DFT results

According to optB88-vdW, a free-standing 2D crystal of WSSe (P3̄m1) (1 layer) (remark: doubtful) has an ionisation energy of 6.0 eV.
At the PBE level, a (112̄0)-oriented surface of In₄As₃Sb (P3m1) (6.7 Å film) shows an ionisation energy of 5.1 eV.